Simulation summary

Within r²SCAN, ordered SrMg0.5Zn0.5Pd in No. 72 is found to have a perceptual lightness L* of 83, a CIE 1976 a* coordinate of -1, a colour coordinate b* of 12 and a CIE 1976 a,b chroma of 12.
Within r²SCAN, ordered Mg2NiGa0.5Al0.5 in No. 187 is found to have a perceptual lightness L* of 80, a CIE 1976 a* coordinate of 4, a colour coordinate b* of 7 and a CIE 1976 a,b chroma of 8.
Within r²SCAN, Sr2CaSn9 in No. 123 is found to have a perceptual lightness L* of 93, a CIE 1976 a* coordinate of -1, a colour coordinate b* of 2 and a CIE 1976 a,b chroma of 3.
Within r²SCAN, BaZn2Sn2 in No. 139 is found to have a perceptual lightness L* of 80, a CIE 1976 a* coordinate of 0.00, a colour coordinate b* of 1 and a CIE 1976 a,b chroma of 1.
Ca2YIn3 in No. 123 was studied in r²SCAN, where its perceptual lightness L* equals 83, its CIE 1976 a* coordinate equals -3, its colour coordinate b* equals -1 and its CIE 1976 a,b chroma equals 3.
Hf4InSnB2 in No. 187 was studied in r²SCAN, where its perceptual lightness L* equals 73, its CIE 1976 a* coordinate equals 2, its colour coordinate b* equals 2 and its CIE 1976 a,b chroma equals 3.
Within r²SCAN, Ca2Pd4Ge3Sb in P-4m2 is found to have a perceptual lightness L* of 83, a CIE 1976 a* coordinate of -6, a colour coordinate b* of 21 and a CIE 1976 a,b chroma of 22.
Sc2Rh6P in No. 225 was studied in r²SCAN, where its perceptual lightness L* equals 82, its CIE 1976 a* coordinate equals -2, its colour coordinate b* equals 8 and its CIE 1976 a,b chroma equals 8.